Computed values

At the r2SCAN+U+rVV10 level, Cs2CuBr2Cl2 (Cmce) shows a formation enthalpy of -1.54 eV/atom.